monoclinic zirconia (space group P21/c), Ge_Zr-Si_Zr associate, charge -1, spin 1/2, about C1 symmetry, nucleus: Zr with 7 O at 2.05 to 2.27 Å, 3.64 Å from the atom with the most spin by DD-PBE0 on HSE06 geometries (remark: this charge is never the stable one) -> quadrupole coupling eQVzz/h of ⁹¹Zr -20.2 MHz, net spin on the atom (in its Voronoi cell) 0.009 electrons